Calculated properties

Q: What does binary-encounter-Bethe (BEB) theory on Hartree-Fock orbitals with an ωB97M-V threshold give for gaseous W(OH)2 (name: dihydroxotungsten) (remark: not checked against measurements; Hartree-Fock's electronic state may differ from DFT's; a ground state's spin is unsure)?
A: The electron-impact ionization rate coefficient (Maxwellian electrons, kT = 2 eV) is 7.6e-16 m³/s, the electron-impact ionization rate coefficient (Maxwellian electrons, kT = 3 eV) is 3.9e-15 m³/s, the electron-impact ionization rate coefficient (Maxwellian electrons, kT = 5 eV) is 1.8e-14 m³/s and the electron-impact ionization rate coefficient (Maxwellian electrons, kT = 10 eV) is 7.3e-14 m³/s.

Task: estimate the binary-encounter-Bethe (BEB) theory on Hartree-Fock orbitals with an ωB97M-V threshold result for gaseous RhMeF2 (name: difluoro(methyl)rhodium) (remark: not checked against measurements; Hartree-Fock's electronic state may differ from DFT's).
Answer: electron-impact ionization rate coefficient (Maxwellian electrons, kT = 2 eV) 8.6e-17 m³/s, electron-impact ionization rate coefficient (Maxwellian electrons, kT = 3 eV) 8.5e-16 m³/s, electron-impact ionization rate coefficient (Maxwellian electrons, kT = 5 eV) 7e-15 m³/s and electron-impact ionization rate coefficient (Maxwellian electrons, kT = 10 eV) 4.6e-14 m³/s

Q: What does binary-encounter-Bethe (BEB) theory on Hartree-Fock orbitals with an ωB97M-V threshold give for gaseous TaCl4(NHMe) (name: tetrachloro(methylamido)tantalum) (remark: not checked against measurements; Hartree-Fock's electronic state may differ from DFT's)?
A: The electron-impact ionization rate coefficient (Maxwellian electrons, kT = 2 eV) is 2.9e-16 m³/s, the electron-impact ionization rate coefficient (Maxwellian electrons, kT = 3 eV) is 3e-15 m³/s, the electron-impact ionization rate coefficient (Maxwellian electrons, kT = 5 eV) is 2.3e-14 m³/s and the electron-impact ionization rate coefficient (Maxwellian electrons, kT = 10 eV) is 1.3e-13 m³/s.

Q: What does binary-encounter-Bethe (BEB) theory on Hartree-Fock orbitals with an ωB97M-V threshold give for gaseous AlH(NMe3) (name: hydrido(trimethylamine)aluminium) (remark: not checked against measurements)?
A: The electron-impact ionization rate coefficient (Maxwellian electrons, kT = 2 eV) is 2.4e-15 m³/s, the electron-impact ionization rate coefficient (Maxwellian electrons, kT = 3 eV) is 9.8e-15 m³/s, the electron-impact ionization rate coefficient (Maxwellian electrons, kT = 5 eV) is 3.7e-14 m³/s and the electron-impact ionization rate coefficient (Maxwellian electrons, kT = 10 eV) is 1.3e-13 m³/s.

Q: What does binary-encounter-Bethe (BEB) theory on Hartree-Fock orbitals with an ωB97M-V threshold give for gaseous SiH(NCO) (name: hydrido(isocyanato)silicon) (remark: not checked against measurements)?
A: The electron-impact ionization rate coefficient (Maxwellian electrons, kT = 2 eV) is 3e-16 m³/s, the electron-impact ionization rate coefficient (Maxwellian electrons, kT = 3 eV) is 2e-15 m³/s, the electron-impact ionization rate coefficient (Maxwellian electrons, kT = 5 eV) is 1.2e-14 m³/s and the electron-impact ionization rate coefficient (Maxwellian electrons, kT = 10 eV) is 5.5e-14 m³/s.

Q: What does binary-encounter-Bethe (BEB) theory on Hartree-Fock orbitals with an ωB97M-V threshold give for gaseous MoO2S (name: dioxosulfidomolybdenum) (remark: not checked against measurements; Hartree-Fock's electronic state may differ from DFT's)?
A: The electron-impact ionization rate coefficient (Maxwellian electrons, kT = 2 eV) is 2.6e-16 m³/s, the electron-impact ionization rate coefficient (Maxwellian electrons, kT = 3 eV) is 2.1e-15 m³/s, the electron-impact ionization rate coefficient (Maxwellian electrons, kT = 5 eV) is 1.4e-14 m³/s and the electron-impact ionization rate coefficient (Maxwellian electrons, kT = 10 eV) is 6.9e-14 m³/s.

Task: estimate the binary-encounter-Bethe (BEB) theory on Hartree-Fock orbitals with an ωB97M-V threshold result for gaseous AlCl2(dmae) (name: dichloro(2-dimethylaminoethoxo)aluminium) (remark: not checked against measurements).
Answer: electron-impact ionization rate coefficient (Maxwellian electrons, kT = 2 eV) 3.1e-16 m³/s, electron-impact ionization rate coefficient (Maxwellian electrons, kT = 3 eV) 3e-15 m³/s, electron-impact ionization rate coefficient (Maxwellian electrons, kT = 5 eV) 2.3e-14 m³/s and electron-impact ionization rate coefficient (Maxwellian electrons, kT = 10 eV) 1.3e-13 m³/s

Q: What does binary-encounter-Bethe (BEB) theory on Hartree-Fock orbitals with an ωB97M-V threshold give for gaseous CHI3 (name: triiodomethane) (remark: not checked against measurements)?
A: The electron-impact ionization rate coefficient (Maxwellian electrons, kT = 2 eV) is 9.1e-16 m³/s, the electron-impact ionization rate coefficient (Maxwellian electrons, kT = 3 eV) is 6.5e-15 m³/s, the electron-impact ionization rate coefficient (Maxwellian electrons, kT = 5 eV) is 3.6e-14 m³/s and the electron-impact ionization rate coefficient (Maxwellian electrons, kT = 10 eV) is 1.6e-13 m³/s.

Q: What does binary-encounter-Bethe (BEB) theory on Hartree-Fock orbitals with an ωB97M-V threshold give for gaseous Sn(NMe2) (name: (dimethylamido)tin) (remark: not checked against measurements)?
A: The electron-impact ionization rate coefficient (Maxwellian electrons, kT = 2 eV) is 1.7e-15 m³/s, the electron-impact ionization rate coefficient (Maxwellian electrons, kT = 3 eV) is 7.4e-15 m³/s, the electron-impact ionization rate coefficient (Maxwellian electrons, kT = 5 eV) is 3e-14 m³/s and the electron-impact ionization rate coefficient (Maxwellian electrons, kT = 10 eV) is 1.1e-13 m³/s.

Q: What does binary-encounter-Bethe (BEB) theory on Hartree-Fock orbitals with an ωB97M-V threshold give for gaseous cyclohexene (remark: not checked against measurements)?
A: The electron-impact ionization rate coefficient (Maxwellian electrons, kT = 2 eV) is 3.5e-16 m³/s, the electron-impact ionization rate coefficient (Maxwellian electrons, kT = 3 eV) is 2.7e-15 m³/s, the electron-impact ionization rate coefficient (Maxwellian electrons, kT = 5 eV) is 1.8e-14 m³/s and the electron-impact ionization rate coefficient (Maxwellian electrons, kT = 10 eV) is 9.6e-14 m³/s.

Task: estimate the binary-encounter-Bethe (BEB) theory on Hartree-Fock orbitals with an ωB97M-V threshold result for gaseous ZrCl2(OEt) (name: dichloro(ethoxo)zirconium) (remark: not checked against measurements; Hartree-Fock's electronic state may differ from DFT's).
Answer: electron-impact ionization rate coefficient (Maxwellian electrons, kT = 2 eV) 5.4e-16 m³/s, electron-impact ionization rate coefficient (Maxwellian electrons, kT = 3 eV) 3.6e-15 m³/s, electron-impact ionization rate coefficient (Maxwellian electrons, kT = 5 eV) 2.2e-14 m³/s and electron-impact ionization rate coefficient (Maxwellian electrons, kT = 10 eV) 1.2e-13 m³/s

Task: estimate the binary-encounter-Bethe (BEB) theory on Hartree-Fock orbitals with an ωB97M-V threshold result for gaseous Ge(OH)3 (name: trihydroxogermanium) (remark: not checked against measurements).
Answer: electron-impact ionization rate coefficient (Maxwellian electrons, kT = 2 eV) 1.4e-16 m³/s, electron-impact ionization rate coefficient (Maxwellian electrons, kT = 3 eV) 1.1e-15 m³/s, electron-impact ionization rate coefficient (Maxwellian electrons, kT = 5 eV) 7.7e-15 m³/s and electron-impact ionization rate coefficient (Maxwellian electrons, kT = 10 eV) 4.5e-14 m³/s

Q: What does binary-encounter-Bethe (BEB) theory on Hartree-Fock orbitals with an ωB97M-V threshold give for gaseous CuCl2 (name: copper dichloride) (remark: not checked against measurements; Hartree-Fock's electronic state may differ from DFT's)?
A: The electron-impact ionization rate coefficient (Maxwellian electrons, kT = 2 eV) is 1.7e-16 m³/s, the electron-impact ionization rate coefficient (Maxwellian electrons, kT = 3 eV) is 1.7e-15 m³/s, the electron-impact ionization rate coefficient (Maxwellian electrons, kT = 5 eV) is 1.2e-14 m³/s and the electron-impact ionization rate coefficient (Maxwellian electrons, kT = 10 eV) is 6.3e-14 m³/s.

Task: estimate the binary-encounter-Bethe (BEB) theory on Hartree-Fock orbitals with an ωB97M-V threshold result for gaseous PClBr2 (name: dibromochlorophosphine) (remark: not checked against measurements).
Answer: electron-impact ionization rate coefficient (Maxwellian electrons, kT = 2 eV) 3.4e-16 m³/s, electron-impact ionization rate coefficient (Maxwellian electrons, kT = 3 eV) 3e-15 m³/s, electron-impact ionization rate coefficient (Maxwellian electrons, kT = 5 eV) 2e-14 m³/s and electron-impact ionization rate coefficient (Maxwellian electrons, kT = 10 eV) 1e-13 m³/s

Task: estimate the binary-encounter-Bethe (BEB) theory on Hartree-Fock orbitals with an ωB97M-V threshold result for gaseous MoBr(CO)2 (name: bromodicarbonylmolybdenum) (remark: not checked against measurements; Hartree-Fock's electronic state may differ from DFT's; a ground state's spin is unsure).
Answer: electron-impact ionization rate coefficient (Maxwellian electrons, kT = 2 eV) 4.6e-16 m³/s, electron-impact ionization rate coefficient (Maxwellian electrons, kT = 3 eV) 3.4e-15 m³/s, electron-impact ionization rate coefficient (Maxwellian electrons, kT = 5 eV) 2e-14 m³/s and electron-impact ionization rate coefficient (Maxwellian electrons, kT = 10 eV) 9.7e-14 m³/s

Task: estimate the binary-encounter-Bethe (BEB) theory on Hartree-Fock orbitals with an ωB97M-V threshold result for gaseous SeH(NHMe) (name: hydrido(methylamido)selenium) (remark: not checked against measurements).
Answer: electron-impact ionization rate coefficient (Maxwellian electrons, kT = 2 eV) 3.9e-16 m³/s, electron-impact ionization rate coefficient (Maxwellian electrons, kT = 3 eV) 2.7e-15 m³/s, electron-impact ionization rate coefficient (Maxwellian electrons, kT = 5 eV) 1.5e-14 m³/s and electron-impact ionization rate coefficient (Maxwellian electrons, kT = 10 eV) 7.3e-14 m³/s